Simulation summary

amorphous HfO2 with 6.7 OH per nm², reaction [CH3S]* + HfCl4 → Cl* + [CH3S]HfCl3 at a full inhibitor layer of methanethiol (bound by MeSH + OH* → CH3S* + H2O; 3.3 per nm²), less one molecule per cell,, 1.19 nm² cell
functional: optB88-vdW//r²SCAN+rVV10
remark: not checked against measurements; in the adsorbed product the ligand only bridges to the surface; one patch of a glass that a learned potential made
adsorbed-product state energy with respect to the isolated reactants: -1.41 eV

clean ruthenium (0001) surface, reaction MoO2(acac)2 → MoO(acac)2* + O* (MoO2(acac)2 = bis(acetylacetonato)dioxomolybdenum), 1.57 nm² periodic slab model
functional: optB88-vdW//r²SCAN+rVV10
remark: not checked against measurements; other bonds change too
adsorbed-product state energy with respect to the isolated reactants: -3.19 eV

amorphous SiO2 with 4.1 OH per nm², reaction O-H* + Hf(NMe2)4 → O-Hf(NMe2)3* + HNMe2 (Hf(NMe2)4 = tetrakis(dimethylamido)hafnium) at a full inhibitor layer of octylphosphonic acid (bound by OctPO3H2 + OH* → PC8H18O3* + H2O; 4.1 per nm²), less one molecule per cell,, 1.45 nm² cell
functional: optB88-vdW//r²SCAN+rVV10
remark: not checked against measurements; one patch of a glass that a learned potential made; the reference layer relaxed to a lower form; the slab has a lower form
adsorbed-product state energy with respect to the isolated reactants: -0.89 eV

pristine TiN(100), reaction CH3O3S* → CH3O2S* + O* at a full inhibitor layer of methanesulfonic acid (bound by MeSO3H → CH3SO3* + ½ H2; 5.6 per nm²), 1.78 nm² periodic slab model
functional: r²SCAN+rVV10
remark: this method missed its lab check on layers' densities and losses; the products may lie far above their lowest places
reaction energy with products adsorbed: 1.74 eV

amorphous Al₂O₃ with 7.2×10¹⁴ OH/cm², reaction Si2H6 → SiH2(SiH3)* + H* (with one of the surface's OH pulled off it and onto the Si, so that the unit has no bond to the surface), 1.11 nm² periodic slab model
functional: r²SCAN+rVV10
remark: not checked against measurements; a product has no bond to the surface, and might desorb; one patch of a glass that a learned potential made; the slab has a lower form
adsorbed-product state energy with respect to the isolated reactants: -0.24 eV

native oxide of molybdenum, modeled as amorphous MoO₃ with 4.1 OH per nm², reaction O-H* + HfCl4 → O-HfCl3* + HCl at a full inhibitor layer of pyridine (bound by pyridine → C5H4N* + H*; 2.0 per nm²), less one molecule per cell,, 1.46 nm² periodic slab model
functional: r²SCAN+rVV10
remark: not checked against measurements; one patch of a glass that a learned potential made
ΔE_rxn (separated reactants → separated products): -0.88 eV

amorphous Si₃N₄ with 4.3×10¹⁴ cm⁻² NH₂ and 4.3×10¹⁴ cm⁻² NH, reaction N-H* + Ru(EtCp)2 → N-Ru(EtCp)* + EtCpH (Ru(EtCp)2 = bis(ethylcyclopentadienyl)ruthenium) at a full inhibitor layer of phenol (bound by phenol → C6H5O* + H*; 1.7 per nm²), less one molecule per cell,, 1.16 nm² periodic slab model
functional: r²SCAN+rVV10
remark: not checked against measurements; its edge-sharing tetrahedra may be unusually reactive; one patch of a glass that a learned potential made; the slab has a lower form
adsorbed-product state energy with respect to the isolated reactants: 0.72 eV
ΔE_rxn (separated reactants → separated products): 2.16 eV

clean cobalt (0001) surface, reaction C4H9S* + H2 → BuSH + H* at a full inhibitor layer of butanethiol (bound by BuSH → C4H9S* + ½ H2; 6.1 per nm²), 1.47 nm² periodic slab model
functional: r²SCAN+rVV10
remark: this method missed its lab check on layers' densities and losses
adsorbed-product state energy with respect to the isolated reactants: 0.37 eV
ΔE_rxn (separated reactants → separated products): 1.58 eV
energy cost of desorbing the volatile by-product: 1.21 eV

hydroxylated monoclinic ZrO₂ (1̄11) surface with a bridging OH density of 4.5 nm⁻², reaction Ru(tmm)(CO)3 → Ru(tmm)(CO)2* + CO (Ru(tmm)(CO)3 = tricarbonyl(trimethylenemethane)ruthenium) at a full inhibitor layer of ethanol (bound by EtOH + OH* → C2H5O* + H2O; 4.5 per nm²), less one molecule per cell,, 1.33 nm² periodic slab model
functional: rev-vdW-DF2//r²SCAN+rVV10
remark: not checked against measurements; a spectator ligand has slipped on or left its metal
ΔE_rxn (separated reactants → separated products): 1.80 eV

amorphous WO3 with 4.1 OH per nm² (a model of tungsten's native oxide), carrying the product of MoO2(acac)2 → MoO2(acac)* + acac*, reaction MoO2(acac)* + H2 → MoHO2* + Hacac, 1.46 nm² periodic slab model
functional: optB88-vdW//r²SCAN+rVV10
remark: not checked against measurements; a structure isn't fully relaxed; one patch of a glass that a learned potential made; the precursor's own reaction is doubtful
ΔE_rxn (separated reactants → separated products): 1.68 eV
energy cost of desorbing the volatile by-product: 0.73 eV

bare Cu(111), reaction [C6H6N]* + HfCp2Me2 → Me* + [C6H6N]Hf(C5H5)2Me (HfCp2Me2 = bis(cyclopentadienyl)dimethylhafnium) at a full inhibitor layer of aniline (bound by aniline → C6H6N* + ½ H2; 5.4 per nm²), 1.48 nm² cell
functional: optB88-vdW//r²SCAN+rVV10
remark: not checked against measurements; a surface atom is drawn up, over an unknown barrier
adsorbed-product state energy with respect to the isolated reactants: -0.33 eV
ΔE_rxn (separated reactants → separated products): 1.34 eV

tungsten (110) surface with an ordered (2×1) oxygen adlayer in three-fold hollows at half-monolayer coverage, reaction Hf(NMe2)4 → Hf(NMe2)3* + NMe2* (Hf(NMe2)4 = tetrakis(dimethylamido)hafnium) at a full inhibitor layer of aniline (bound by aniline → C6H6N* + ½ H2; 3.5 per nm²), less one molecule per cell,, 1.70 nm² periodic slab model
functional: r²SCAN+rVV10
remark: not checked against measurements
adsorbed-product state energy with respect to the isolated reactants: -0.52 eV